compound; symmetry; theory; inverse screening radius [Å⁻¹]
Mg18Ti6O23; Pmmm; a fit to the RPA's screening (on r²SCAN's bands); 1.40